r²SCAN on HSE06 geometries run on α-quartz germanium dioxide in P3121, Y-for-Ge substitution (Y_Ge), q = 0, S = 1/2, approximately C1 symmetry (remark: a lower, rearranged state exists) finished: net unpaired spin on all germanium atoms combined = -0.01 electrons, net unpaired spin on all oxygen atoms combined = 1.02 electrons, net unpaired spin on all yttrium atoms combined = -0.01 electrons